Computed values

When cubic silicon in #227 (under a constant hydrostatic pressure of 8 GPa, in tension along [111], other stresses relaxed, stress and strain counted from the hydrostatic state) is calculated with r2SCAN, the spacing of the Si-Si neighbours stretched most by the load at 0% strain in tension is 2.301 Å, the spacing of the Si-Si neighbours stretched most by the load at 1% strain in tension is 2.313 Å, the spacing of the Si-Si neighbours stretched most by the load at 2.5% strain in tension is 2.332 Å, the spacing of the Si-Si neighbours stretched most by the load at 5% strain in tension is 2.367 Å, the spacing of the Si-Si neighbours stretched most by the load at 7.5% strain in tension is 2.407 Å and the spacing of the Si-Si neighbours stretched most by the load at 10% strain in tension is 2.451 Å.
When the reaction HfCl4 → HfCl3* + Cl* at a full inhibitor layer of C6H6 (bound by C6H6 → C6H5* + ½ H2; 2.7 per nm²) on clean W(110) surface (1.48 nm² cell, gas at 10 Pa) is calculated with transition-state theory on r²SCAN+rVV10 (remark: not checked against measurements; from a constrained structure, not a true saddle; the top may be a constrained point on the way into the layer; with estimated vibrations), the Arrhenius activation energy of the surface reaction starting from the adsorbed state at 250 °C is 0.17 eV, the log10 of the pre-exponential factor for the reaction from the adsorbed state in s⁻¹ at 250 °C is 13.1, the log10 of the rate constant from the adsorbed state in s⁻¹ at 250 °C is 11.5, the log10 of the rate constant of the reverse reaction in s⁻¹ at 250 °C is 12.4 and the log10 of the one-way (forward) rate per site in s⁻¹ at 250 °C, with no reverse reaction is 3.2.
We ran HSE06 on an O vacancy near the interface of SiO2 on 4H-SiC(11-20) (2.2 Å into the amorphous SiO2 from interface 2, at a site bonded to 2 Si) (remark: one site in one model; shallow levels aren't counted) and found that its most stable charge state from the VBM to the CBM of 4H-SiC is 0.00 e.
When WO$_2$F adsorbate on the silicon-terminated (112) face of tetragonal-phase WSi$_2$ is calculated with rev-vdW-DF2 (remark: this method missed its lab check on binding energies), the G$_{ads}$ (harmonic), 10 Pa, 200 °C is -3.11 eV, the G$_{ads}$ (harmonic), 10 Pa, 300 °C is -2.80 eV and the G$_{ads}$ (harmonic), 10 Pa, 400 °C is -2.50 eV.
We ran r²SCAN ΔSCF on r²SCAN+rVV10 geometries on a Hf atom (in a molecule with no bond to the surface; bonded to 4 N) of intact adsorbed Hf(NEtMe)4 on amorphous SiO2 with 4.1 Si-CH3 per nm² (coverage 0.69 per nm²) (remark: not checked against measurements; one small patch, and a learned potential made the glass; less sure for a transition metal in a compound) and found that its ΔE$_B$(Hf 4f7/2) relative to Hf with 4 N nearest neighbors in gas-phase Hf(NEtMe)4 is -0.64 eV, its initial-state part of the Hf 4f7/2 shift (relative to Hf bonded to 4 N in gaseous Hf(NEtMe)4) is -0.09 eV and its final-state (screening) part of the Hf 4f7/2 shift (relative to Hf bonded to 4 N in gaseous Hf(NEtMe)4) is -0.55 eV.
When a self-supporting film (orientation (001), thickness 1.18 nm) of tetragonal niobium arsenide in #109 (8 atomic layers, unlike faces with the top one Nb-terminated, with 8.3 H atoms/nm² adsorbed in an ordered layer on the top face) is calculated with r2SCAN (remark: magnetic here, unlike the bulk, perhaps spuriously), the geometry-optimised interlayer separation (layers 1 and 2 from the top) is 0.921 Å, the geometry-optimised interlayer separation (layers 2 and 3 from the top) is 1.973 Å and the geometry-optimised interlayer separation (layers 3 and 4 from the top) is 0.986 Å.
We ran r2SCAN on an O atom (bonded to 4 Zn; 2.76 Å from the defect) at interstitial H (charge -1; as H on metal; nearest metals Zn at 1.7 Å, Zn at 1.8 Å, Ga at 2.5 Å, Zn at 3.1 Å and Ga at 3.3 Å) in amorphous Ga-Zn mixed oxide with a molar Ga-to-Zn ratio of 1:1 (remark: such values missed their lab check; a learned potential made the glass; usually not the lowest form at this charge) and found that its ¹⁷O NMR quadrupolar coupling parameter C_Q is 1.12 MHz and its asymmetry parameter of the nuclear quadrupole interaction is 0.67.
When Y+Ta co-substituted ZrO$_2$ with the tetragonal P42/nmc structure (cation-site fractions: 6.25% Y, 6.25% Ta) (clamped to the polar phase's (001) plane at -2% biaxial strain, in its own lowest orientation, one quasi-random Zr28Y2Ta2O64 cell) is calculated with PBEsol (remark: not checked against measurements), the calculated energy gap (counting any defect levels) is 3.80 eV.
When gaseous ReOBr (name: bromooxorhenium) is calculated with ωB97X-D3(BJ), the Re-O internuclear distance is 1.656 Å, the Re-Br internuclear distance is 2.356 Å and the Br-Re-O bond angle is 132 degrees.
When heavily titanium-doped β-Ga$_2$O$_3$ (C2/m) with dopants occupying 8.33% of the gallium sites (3.2×10²¹ atoms/cm³) (periodic array of neutral dopants, site beside 6 O, at the undoped r2SCAN lattice, no spin-orbit coupling) is calculated with TASK on r²SCAN geometries (remark: not checked against measurements), the calculated mean energy of the majority-spin Ti d level in the gap (above the valence band edge) is 3.88 eV, the calculated bottom of the majority-spin Ti d level in the gap (above the valence band edge) is 3.80 eV, the calculated top of the majority-spin Ti d level in the gap (above the valence band edge) is 3.95 eV, the filling of the majority-spin Ti d level in the gap is 100 % and the share on Ti of the majority-spin Ti d level in the gap is 89 %.
We ran HSE06//r²SCAN+rVV10 on the removal of one surface atom as H2O(g) on initially bare anatase TiO$_2$(101) surface at an adsorbed HCl coverage of 5.2 nm⁻² (1.16 nm² cell) (remark: not checked against measurements; an upper bound) and found that its lowest-energy removal cost among the sites examined, any ligands taken off the surface is 1.36 eV.
When an isolated neutral Si–Cl atom pair (lowest electronic state found, the interaction energy over the bare nuclei's repulsion) is calculated with scalar-relativistic r²SCAN (remark: not checked against measurements), the screening function at r = 0.4 Å is 0.134, the screening function at r = 0.45 Å is 0.110, the screening function at r = 0.5 Å is 0.0900, the screening function at r = 0.6 Å is 0.0627, the screening function at r = 0.7 Å is 0.0458 and the screening function at r = 0.8 Å is 0.0348.
When monoclinic gallium oxide in #12 (β-gallia-type structure, axes b < c < a, β = 104°, in compression along [010], other stresses relaxed) is calculated with r2SCAN (remark: past the first instability in r2SCAN), the transverse strain ε_[100] under an applied compressive strain of 12% is 5.9 %, the transverse strain ε_[100] under an applied compressive strain of 14% is 6.8 %, the transverse strain ε_[100] under an applied compressive strain of 16% is 7.7 %, the transverse strain ε_[100] under an applied compressive strain of 18% is 8.6 %, the transverse strain ε_[100] under an applied compressive strain of 20% is 9.3 % and the transverse strain ε_[100] under an applied compressive strain of 22% is 10.2 %.
When a Si atom (in Cl2H2NSi; bonded to N and 2 Cl, and to N of the surface) of the adsorbed product of the step N-SiCl3* + NH3 → N-SiCl2(NH2)* + HCl (earlier: SiCl4 binds at N-H and loses Cl as HCl) on β-Si$_3$N$_4$(0001) slab terminated by 6.0 NH$_2$ and 6.0 NH per square nanometer of surface (coverage 0.67 per nm²) is calculated with PBEsol ΔSCF on r²SCAN+rVV10 geometries (remark: not checked against measurements; the product may have lower forms), the XPS chemical shift of Si 2p3/2 vs. Si bonded to 4 Cl in SiCl$_4$(g) is -3.73 eV.
When a nitrogen-on-oxygen substitution in cubic yttrium oxide (charge 0, spin 1/2, about C1 symmetry, nucleus: O with 4 Y at 2.25 to 2.34 Å, 2.95 Å from the atom with the most spin) is calculated with HSE06, the p-orbital spin population in the atom's PAW sphere is 0.014 electrons.
We ran r²SCAN+rVV10 on 1-hexene adsorbed on amorphous Al$_2$O$_3$ with 7.2 OH/nm² (1.11 nm² cell) (remark: one patch of a glass that a learned potential made; the slab has a lower form) and found that its change in the cell's dipole moment on adsorption (positive if its positive end points outward) is 0.07 e Å, its zero-point correction to the adsorption energy, ΔE$_{ZPE}$ is 0.02 eV and its molar entropy of adsorption (harmonic) at 250 °C and 1 bar is -166 J/(mol K).